Relaxed structures from a DFT study of the gas-phase abstraction Mo(PhMe)2 + H → Mo(cyclo[C(CH2)CHCHCHCHCH])(PhMe) + H2

They can include metastable forms and fragments. Learned potentials proposed many of the starting structures.

The reactants' complex (14 C, 17 H and 1 Mo atoms, doublet), relaxed in ωB97X-D3(BJ):
32
pbc="F F F"
Mo 0.176 0.341 -0.557
C -0.188 0.413 2.865
H -1.007 -0.322 2.873
H 0.752 -0.122 3.064
H -0.359 1.121 3.694
C -0.127 1.136 1.545
C -1.312 1.374 0.79
H -2.268 0.991 1.156
C -1.263 2.082 -0.442
H -2.178 2.239 -1.018
C -0.019 2.562 -0.936
H 0.025 3.088 -1.892
C 1.17 2.338 -0.189
H 2.13 2.693 -0.57
C 1.113 1.63 1.041
H 2.031 1.445 1.603
C 0.259 -2.658 1.13
H 1.04 -2.333 1.834
H -0.718 -2.512 1.614
H 0.392 -3.739 0.951
C 0.342 -1.886 -0.16
C -0.827 -1.645 -0.941
H -1.797 -1.99 -0.575
C -0.749 -0.942 -2.174
H -1.656 -0.749 -2.75
C 0.507 -0.468 -2.643
H 0.567 0.089 -3.58
C 1.681 -0.708 -1.879
H 2.647 -0.336 -2.227
C 1.596 -1.412 -0.647
H 2.498 -1.578 -0.054
H -4.457 -0.143 -0.926
